{"compound": "scandium(III) sulfide", "space_group": "No. 60", "method": "r2SCAN+rVV10", "density [g/cm³]": 3.04, "cohesive energy [eV/atom]": 5.67, "experiment": "Sc2S3 (Fddd): density 2.91 g/cm³, cohesive energy 5.71 eV per atom (heats of formation)"}
{"compound": "NaLa₂MnS₅", "space_group": "No. 140", "method": "r2SCAN meta-GGA", "density [g/cm³]": 3.95, "energy above competing phases [meV/atom]": 129, "cohesive energy [eV/atom]": 4.78, "states at Fermi level [per eV per atom]": 0.46}
{"compound": "KMo₃Se₃", "space_group": "No. 176", "method": "HSE06 hybrid DFT", "density [g/cm³]": 5.64}
{"compound": "NbOI3", "space_group": "C2", "method": "r2SCAN+rVV10", "density [g/cm³]": 5.19, "energy above competing phases [meV/atom]": 1, "cohesive energy [eV/atom]": 4.00}
{"compound": "Mg₂Cu₄ZnPb", "space_group": "No. 194", "method": "r2SCAN meta-GGA", "density [g/cm³]": 7.74, "energy above competing phases [meV/atom]": 118, "cohesive energy [eV/atom]": 2.92, "states at Fermi level [per eV per atom]": 0.21}
{"compound": "tavorite iron fluorosulfate", "space_group": "No. 15", "method": "r2SCAN+U", "density [g/cm³]": 3.30}
{"compound": "SrCoGe", "space_group": "No. 62", "method": "r2SCAN meta-GGA", "density [g/cm³]": 5.04, "energy above competing phases [meV/atom]": 173, "cohesive energy [eV/atom]": 3.77}
{"compound": "Na₂NiPdF₆", "space_group": "No. 7", "method": "r2SCAN+U", "density [g/cm³]": 4.26, "energy above competing phases [meV/atom]": 26}
{"compound": "Yb₃SiO₅", "space_group": "No. 140", "method": "r2SCAN meta-GGA", "density [g/cm³]": 9.40, "energy above competing phases [meV/atom]": 151, "cohesive energy [eV/atom]": 5.90, "states at Fermi level [per eV per atom]": 0.07}
{"compound": "LiLa₂Zn₂", "space_group": "No. 127", "method": "r2SCAN meta-GGA", "density [g/cm³]": 5.33, "cohesive energy [eV/atom]": 2.67, "states at Fermi level [per eV per atom]": 0.878}
{"compound": "LaMgSi", "space_group": "No. 129", "method": "GGA-PBE", "density [g/cm³]": 4.35, "energy above competing phases [meV/atom]": 48, "cohesive energy [eV/atom]": 3.94, "states at Fermi level [per eV per atom]": 0.53}
{"compound": "sodium periodate", "space_group": "No. 2", "method": "GGA-PBE", "density [g/cm³]": 2.73, "energy above competing phases [meV/atom]": 132, "cohesive energy [eV/atom]": 3.08, "experiment": "NaIO4 (H0_4, tetragonal, I41/a): density 4.174 g/cm³"}